Computed values

formula & symmetry & method & remark & formation energy [eV per atom] & experiment \\
\hline
ZrAgSn & #186 & MACE-MPA-0 (machine-learned potential) & - & -0.28 & - \\
Cd4Zn2Se3STe2 & C2 & SCAN+rVV10 & doubtful: it includes the strain energy of another functional's geometry & -0.60 & - \\
ordered LiIn$_{0.5}$Al$_{0.5}$Se$_{0.5}$S$_{1.5}$ & #1 & DFT (LDA) & - & -1.15 & - \\
Pb$_3$Ge$_5$ & #25 & hybrid DFT (HSE06) & - & 0.22 & - \\
LaPd & #63 & r2SCAN+SOC & - & -0.85 & formation enthalpy = -150 kJ/mol (298 K, high temperature calorimetry) \\
Ag3CuPd2Sn2 & Amm2 & MS-PBEl & doubtful: it includes the strain energy of another functional's geometry & -0.19 & - \\
HfSnSSe$_3$ & #8 & PET-OMat-S+D3(BJ) (machine-learned potential) & - & -0.94 & - \\
HfSiCSn & #156 & LAK & doubtful: it includes the strain energy of another functional's geometry & 0.61 & - \\
RbCdPO$_4$ & #82 & DFT-PBEsol & - & -2.02 & - \\
La2Zn2AsSbO2 & P4mm & hybrid DFT (HSE06) & - & -1.94 & - \\
CdGaAsO & R3m & DFT (r2SCAN) & - & -0.85 & - \\
Cd$_2$MgCaSe$_4$ & #10 & DFT-PBEsol & - & -1.03 & - \\
NiSe$_6$I$_2$ & #2 & SCAN & doubtful: it includes the strain energy of another functional's geometry & -0.12 & - \\
PdTeBr$_2$ & #11 & r2SCAN+rVV10 & doubtful: it includes the strain energy of another functional's geometry & -0.58 & - \\
AgAuIn4 & P4/mmm & hybrid DFT (HSE06) & doubtful: it includes the strain energy of another functional's geometry & -0.15 & - \\
PtF2Br2 & Cmmm & r2SCAN+D3(BJ) & - & -1.04 & - \\
KCdCl$_2$Br & #123 & DFT (LDA) & - & -1.53 & - \\
HfNiCuIn & #216 & DFT (LDA) & - & -0.37 & - \\
Al6P3SbAs2 & Cm & r2SCAN+D3(BJ)-ATM & - & -0.56 & - \\
InAlTe$_3$ & #36 & rVV10 & - & -0.31 & - \\
AgCuHgSnS4 & I-4 & hybrid DFT (HSE06) & - & -0.37 & - \\
CuAl2-type Ta$_2$Ni & - & PET-OMat-S (machine-learned potential) & - & -0.24 & - \\
Zr$_2$ZnAl & #123 & DFT (r2SCAN) & - & -0.39 & - \\
ZrWTi$_2$Si$_4$ & #6 & DFT (r2SCAN) & - & -0.61 & - \\
LiSr$_2$CuBi$_2$ & #187 & DFT (LDA) & doubtful: it includes the strain energy of another functional's geometry & -0.71 & - \\
Mg$_2$Hg$_4$TeSe$_5$ & #8 & DFT-PBEsol & - & -0.49 & - \\
AlB$_3$NAs$_3$ & #6 & DFT (r2SCAN) & - & 0.21 & - \\
Cd4MgTe5 & R-3m & DFT (r2SCAN) & - & -0.51 & - \\
Al$_3$PBiSb & #156 & hybrid DFT (HSE06) & - & -0.25 & - \\
HfS2Cl2 & P-1 & r2SCAN+D3(BJ) & - & -1.67 & - \\
YCoGa$_5$ & #123 & MS2 & - & -0.51 & - \\
HfRuN & #129 & DFT (r2SCAN) & - & -1.14 & - \\